Computed values

With r2SCAN+rVV10, we obtain for Nb₂TiZnO₈ (space group C2/c) a ΔHf of -2.87 eV atom⁻¹.
Calculations on GdNa₃I₆ (space group P2₁/c) with r2SCAN+rVV10 yield a ΔHf of -1.50 eV atom⁻¹.
With LDA, we obtain for Ta₂S (space group Pbcm) a ΔHf of -0.70 eV atom⁻¹.
With r2SCAN, we obtain for AlYb₂Si₂ (space group P4/mbm) a ΔHf of -0.65 eV atom⁻¹.
Calculations on V₄Mn₃GdO₁₂ (space group Im3̄) with r2SCAN+U yield a ΔHf of -2.55 eV atom⁻¹.
Calculations on InRhMg₃ (space group Cmcm) with r2SCAN yield a ΔHf of -0.38 eV atom⁻¹.
With r2SCAN+rVV10, we obtain for ZrLaTlO₄ (space group P4/nmm) a ΔHf of -3.09 eV atom⁻¹.
Calculations on Ti₅ZrN₆ (space group C2/m) with r2SCAN yield a ΔHf of -1.91 eV atom⁻¹.
With r2SCAN, we obtain for CoFe₆Ge (space group R3̄m) a ΔHf of -0.08 eV atom⁻¹.
Calculations on InMg₂N (space group P6₃/mmc) with r2SCAN yield a ΔHf of -0.56 eV atom⁻¹.
Calculations on Bi₈AuPd₈Y₇ (space group F4̄3m) with r2SCAN yield a ΔHf of -0.89 eV atom⁻¹.
With r2SCAN, we obtain for Al₂PdRu (space group P4/mmm) a ΔHf of -0.90 eV atom⁻¹.
Calculations on Cu2CdSiSeS3 (space group Cm) with r2SCAN yield a ΔHf of -0.59 eV atom⁻¹.
Calculations on Si₂CN₄ (space group Aea2) with r2SCAN+rVV10 yield a ΔHf of -0.80 eV atom⁻¹.
With r2SCAN+rVV10, we obtain for AgSbSe₃ (space group Pnma) a ΔHf of -0.09 eV atom⁻¹.
Calculations on Ge3Te4 (space group R-3m) with optB88-vdW yield a ΔHf of -0.05 eV atom⁻¹.
Calculations on Pd₁₆CuSe₃₁ (space group P1) with r2SCAN yield a ΔHf of -0.28 eV atom⁻¹.
With r2SCAN, we obtain for ZnK₄As₂ (space group R3̄m) a ΔHf of -0.59 eV atom⁻¹.
With r2SCAN+rVV10, we obtain for ReHg₈Cu₁₅Si₈Te₂₄S₈ (space group P1) a ΔHf of -0.14 eV atom⁻¹.
With r2SCAN+U, we obtain for Fe₈O₉ (space group P1̄) a ΔHf of -1.48 eV atom⁻¹.
Calculations on GeMoO4 (space group I41md) with r2SCAN+U yield a ΔHf of -1.95 eV atom⁻¹.
Calculations on Mg3WO6 (space group R3) with r2SCAN+rVV10 yield a ΔHf of -2.81 eV atom⁻¹.
With r2SCAN, we obtain for Pt₃CoSc₄ (space group Pmmm) a ΔHf of -1.08 eV atom⁻¹.
Calculations on TiScAs₂ (space group P4/mmm) (non-spin-polarized) with r2SCAN yield a ΔHf of -1.24 eV atom⁻¹.